DFT results

- orthorhombic Bi3 Mg8 Pt2 (space group No. 65): PBEsol enthalpy of formation -0.37 eV per atom
- trigonal Hf4 Se7 Te1 (space group No. 156): HSE06+D3(BJ) electronic density of states near the Fermi level (within about 0.4 eV) 0.123 states/eV per atom
- Ba2ZnSn (space group P21/m): PET-OMat-S (machine-learned potential) lowest zone-center optical phonon frequency (negative if imaginary) 35.36 cm^-1
- AgCu2Al (space group Pmmn), (001) surface, 14.0 Å film: GAM work function 4.18 eV